We ran DFT-r2SCAN on V4MoMn in P4/mmm and found that its average spin moment per Mn atom including induced moments is 2.01 Bohr magnetons.

When NiAs2O6 in P-31m is calculated with r²SCAN+U, the average spin moment per Ni atom including induced moments is 2 Bohr magnetons.